clean (111) surface of copper, inhibitor layer of benzenethiol (bound by PhSH → C6H5S* + ½ H2), 1.48 nm² supercell; rev-vdW-DF2//r2SCAN+rVV10 (remark: r2SCAN+rVV10 missed its lab check on layers' densities and losses; the full layer is bonded otherwise than a lone molecule); mean reaction energy of the molecules added between 4.7 and 5.4 per nm² -0.63 eV; mean reaction energy of the molecules added between 5.4 and 6.1 per nm² 3.16 eV
amorphous SiO2 with 4.1 OH per nm², reaction [C2H3O2]* + Hf(OiPr)4 → OiPr* + [C2H3O2]Hf(OiPr)3 (Hf(OiPr)4 = tetraisopropoxohafnium) at a full inhibitor layer of acetic acid (bound by AcOH + OH* → C2H3O2* + H2O; 3.4 per nm²), less one molecule per cell,, 1.45 nm² cell; ωB97M-V//r2SCAN+rVV10 (remark: not checked against measurements; one patch of a glass that a learned potential made; the slab has a lower form); reaction energy with the products still adsorbed, referenced to the separated reactants -1.80 eV; ΔE_r for non-interacting reactants going to non-interacting products -0.31 eV